DFT results

Task: estimate the r2SCAN result for orthorhombic Pd₄Co₂Si₃ in Amm2, #38 (without spin polarization) (remark: doubtful: it includes the strain energy of another functional's geometry).
Answer: energy relative to the ferromagnetically initialized state 86.89 meV per Co atom

Q: What does r2SCAN give for γ′-Co₄N (without spin polarization) (remark: doubtful: it includes the strain energy of another functional's geometry)?
A: The energy relative to the ferromagnetically initialized state is 510.4 meV per Co atom.

Task: estimate the WC result for tetragonal Ba₂CoS₂Br₂ in I4/mmm, #139 (without spin polarization) (remark: doubtful: it includes the strain energy of another functional's geometry).
Answer: energy relative to the ferromagnetically initialized state 199.7 meV per Co atom

Task: estimate the PBEsol result for WCoGe in P-62m (no spin) (remark: doubtful: it includes the strain energy of another functional's geometry).
Answer: energy relative to the ferromagnetically initialized state 0.97 meV per Co atom

Task: estimate the PBE result for CoZnO2 in P3m1 (spins alternating (10-10) planes) (remark: doubtful: it includes the strain energy of another functional's geometry).
Answer: energy relative to the ferromagnetically initialized state -83.97 meV per Co atom

Task: estimate the revTPSS result for trirutile CoTa₂O₆ (ferromagnetic (001) planes stacked antiferromagnetically) (remark: doubtful: it includes the strain energy of another functional's geometry).
Answer: energy relative to the ferromagnetically initialized state 1.62 meV per Co atom

Q: What does r2SCAN give for Co8Si3Ge in Pm (no spin) (remark: doubtful: it includes the strain energy of another functional's geometry)?
A: The energy relative to the ferromagnetically initialized state is 74.81 meV per Co atom.

Task: estimate the LAK result for CaCoSi2O6 in C2/c (no spin) (remark: doubtful: it includes the strain energy of another functional's geometry).
Answer: energy relative to the ferromagnetically initialized state 1434 meV per Co atom